Calculated properties

Task: estimate the HSE06-D3//r2SCAN+rVV10 result for SiMeCl3 adsorbed on α-quartz SiO2(0001) with 9.7 geminal silanols per nm² (molecularly adsorbed at 0.70 per nm²) (remark: the same calculation in r2SCAN+rVV10 missed its lab check).
Answer: Ead (negative values indicate attraction to the surface) -0.41 eV